DFT results

formula & space group & system & theory & result \\
\hline
Sc6InSnC2 & Fm-3m & - & DFT (PBE) & density ρ 4.665 g/cm3; ⟨d_NN⟩ 2.460 Å; a 9.089 Å; average distance between Sn and its 12 nearest neighbours 3.213 Å; average distance between In and its 12 nearest neighbours 3.213 Å \\
NiFe (001) surface & No. 10 & film thickness 22.6 Å & EAM (force field) & E_surf 1.3 J/m^2 \\